According to HSE06-D3(BJ)//r²SCAN+rVV10, the etch step (*Si)3Si(CH3) + HF(g) → (*Si)3SiF + CH4(g) (HF replacing CH3) on Si(111), with one CH3 on each top Si atom (1.15 nm² cell) (remark: its k-points omit Γ, so the gap may be too wide) has a lowest unoccupied energy level of the slab relative to vacuum after the reaction step and removal of any gaseous product of -2.78 eV.
At the HSE06-D3(BJ)//r²SCAN+rVV10 level, the reaction O-H* + SiH2I2 → O-SiHI2* + H2 (first ligand exchange) on amorphous SiO2 with 4.1 OH per nm² (1.45 nm² cell) (remark: one patch of a glass that a learned potential made) shows a slab LUMO energy relative to vacuum after the reaction step (any gaseous product removed) of -1.98 eV.